First-principles data

## DyInO3 in P63cm
r2SCAN results
ε∞: 4.08

## Sc2ReSi2 in C2/m, No. 12
r2SCAN results
atomic volume: 17.6 Å³/atom

## Sc5CO5 in C2/m, (101) surface
r2SCAN results
workfunction: 1.83 eV

## Hf2Si in I4/mcm, (001) surface
r2SCAN+rVV10 results
surface formation energy: 2.63 J m-2

## Pd4InGe in Pnma
G₀W₀@r2SCAN results
excited-electron lifetime at 2 eV from one-shot GW: 14.5 fs
G0W0 electron inelastic mean free path at 2 eV: 7.7 nm
G0W0 electron inelastic mean free path at 5 eV: 2.13 nm
quasihole lifetime at 2 eV from one-shot GW: 10.6 fs
G0W0 hole inelastic mean free path at 2 eV: 0.9 nm

## SrTiN2 in P4/nmm, No. 129
AMSET without the carriers' screening of phonons (r2SCAN's bands fitted to HSE06's, with spin-orbit coupling) results
fraction of hole scattering due to polar phonons in the pure crystal at 900 K: 96 %
thermoelectric power factor (PF) anisotropy ratio, best/worst axis, with hole doping optimized for the best axis (AMSET, T = 900 K): 5.2
(S²σ)_max for hole doping along the highest-PF axis (AMSET, T = 900 K): 33.7 μW/(cm K²)
p-type conductivity at p = 10¹⁹ cm⁻³ and 900 K (AMSET): 9 S/cm
hole mobility at p = 10¹⁹ cm⁻³ and 900 K (AMSET): 6 cm²/Vs

## CuCd2InS4 in I-42m, No. 121
HSE06 results
κ_lat (a axis, 300 K, HSE06 BTE): 7.63 W/m-K
lattice thermal conductivity κb at 300 K from HSE06 BTE calculations: 7.63 W/m-K
BTE-predicted c-direction phonon thermal conductivity κph at 300 K in HSE06: 8.34 W/m-K
κ-weighted median phonon MFP (HSE06, BTE, 300 K): 200.6 nm
Tr(κL)/3 of the isotope-pure crystal at 300 K from the phonon Boltzmann equation with HSE06: 7.94 W/m-K
fraction of the scattering of heat-carrying phonons arising from four-phonon (4ph) processes in an HSE06 Boltzmann transport calculation at 300 K: 21.8 %

## Sr18Ni13O42 in P1
r2SCAN+U with the gap of HSE06, with independent particles results
film extinction coefficient at 248 nm: 0.93
optical constant n of the film at a wavelength of 248 nm: 1.77